Simulation summary

NaO (Cmce) was studied in WC, where its hole effective mass mh* harmonically averaged over directions equals 2.889 m_e.
SrCaSnPbTe4 (P2/m) (+3% uniaxial strain along [010], other dimensions held) was studied in r²SCAN, where its hole effective mass mh* harmonically averaged over directions equals 0.318 m_e.
Within PBEsol, monoclinic WMg4Te3O16 (C2) (remark: doubtful) is found to have a hole effective mass mh* harmonically averaged over directions of 8.926 m_e.
cubic HfAg3NaTe4 (P-43m) was studied in r²SCAN, where its hole effective mass mh* harmonically averaged over directions equals 0.509 m_e.
Within PBEsol, rhombohedral In2YRbI6 (R3) is found to have a hole effective mass mh* harmonically averaged over directions of 0.658 m_e.
MgGeIn2O5 (P3m1) was studied in rev-vdW-DF2 (remark: doubtful), where its hole effective mass mh* harmonically averaged over directions equals 2.264 m_e.
Within OFR2, tetragonal MoRb2OCl5 (I4mm) (+1% biaxial strain in the (110) plane) (remark: doubtful) is found to have a hole effective mass mh* harmonically averaged over directions of 2.393 m_e.
Ge4Sb2Se7 (R-3m) was studied in r2SCAN+rVV10, where its hole effective mass mh* harmonically averaged over directions equals 0.181 m_e.
Within TASK, monoclinic PdTeBr (C2/m) (remark: doubtful) is found to have a hole effective mass mh* harmonically averaged over directions of 1.156 m_e.
Within rev-vdW-DF2, tetragonal Hf2CaSrO6 (P4/mmm) (remark: doubtful) is found to have a hole effective mass mh* harmonically averaged over directions of 1.250 m_e.
Within PBEsol, tetragonal aluminum telluride (I41md) is found to have a hole effective mass mh* harmonically averaged over directions of 0.371 m_e, a modulus of rigidity (Hill average) of 10.43 GPa, a polycrystalline Young's modulus (Hill) of 26.33 GPa, an elastic constant C11 of 49.81 GPa and an elastic constant C12 of 11.19 GPa.
Within vdW-DF-cx, MgLa2TiO6 (R-3) is found to have a hole effective mass mh* harmonically averaged over directions of 1.099 m_e.
tetragonal Mg4RbSb3 (P4/mmm) (+1% uniaxial strain along [001], other dimensions held) was studied in r²SCAN, where its hole effective mass mh* harmonically averaged over directions equals 0.569 m_e, its strain energy equals 0.333 meV per atom and its uniaxial normal stress (compression negative) equals 0.338 GPa.
ScO2 (C2/m) (+2.4% biaxial strain in the (001) plane, other dimensions held) was studied in BLYP, where its hole effective mass mh* harmonically averaged over directions equals 2.005 m_e.
K2TlPO4 (Imm2) (+0.75% biaxial strain in the (001) plane) was studied in r²SCAN (remark: doubtful), where its hole effective mass mh* harmonically averaged over directions equals 1.400 m_e.
Within PBEsol, triclinic Al2InB2As5 (P1) (P1 order with 63% unlike pairs) is found to have a hole effective mass mh* harmonically averaged over directions of 0.392 m_e and a configurational energy relative to the ordered Cm structure containing 37% unlike pairs of -20.28 meV per atom.
Within PBEsol, beta-tridymite silica (P63/mmc) (+1.5% shear strain between [11-20] and [0001]) (remark: doubtful) is found to have a hole effective mass mh* harmonically averaged over directions of 1.458 m_e.
SbGaCl6 (R-3) was studied in PBEsol (remark: doubtful: two programs disagree under PBEsol), where its hole effective mass mh* harmonically averaged over directions equals 1.541 m_e.
Within TASK, MgPb2ZnSe4 (I-4) is found to have a hole effective mass mh* harmonically averaged over directions of 0.723 m_e.
Within r2SCAN+D4, orthorhombic B6NP5 (Pmm2) (+3% biaxial strain in the (001) plane) is found to have a hole effective mass mh* harmonically averaged over directions of 0.294 m_e and a median optical transition energy E_med of 6.495 eV.
Pb5ZnSe6 (C2/m) (+3% uniaxial strain along [001], other dimensions held) was studied in vdW-DF2, where its hole effective mass mh* harmonically averaged over directions equals 0.356 m_e.
rhombohedral lanthanum gallate (+3.6% shear strain between [0001] and [1-100]) was studied in OFR2 (remark: doubtful), where its hole effective mass mh* harmonically averaged over directions equals 1.329 m_e.
Within r2SCAN+D3(BJ), triclinic C16H11IO (P1) is found to have a hole effective mass mh* harmonically averaged over directions of 2.422 m_e.
Within GLLB-SC, trigonal H2Ca2O3 (P-3m1) (-1.6% uniaxial strain along [11-20]) (remark: doubtful) is found to have a hole effective mass mh* harmonically averaged over directions of 2.149 m_e.